GaAlAs2 (P3m1) was studied in MS2, where its calculated band gap equals 1.2 eV.
zinc blende AlSb (at a pressure of 4.5 GPa) was studied in PBE0@PBE, where its calculated band gap equals 2.3 eV. Measurements on AlSb (zincblende, F-43m) at ambient pressure find a band gap of 1.6 eV (0 K).
Within PBEsol, SeO2 (#92) (remark: doubtful) is found to have a calculated band gap of 2.6 eV.
Y2Mn2S7 (Fd-3m) was studied in PBEsol, where its calculated band gap equals 0.0 eV.
Within HSE06@PBE, Al6Sb5As (Pm) (-1.5% uniaxial strain along [100]) is found to have a calculated band gap of 1.2 eV.
Within GW (G0W0@PBE), Ga3PSb2 (#44) is found to have a calculated band gap of 0.8 eV.
Within LDA, ordered Ga0.5Al0.5N (#156) (under biaxial strain of +2.4% in the (0001) plane) is found to have a calculated band gap of 2.8 eV.
Within LDA, Li2F (#164) (cell parameters taken from Ag2F) is found to have a calculated band gap of 0.0 eV.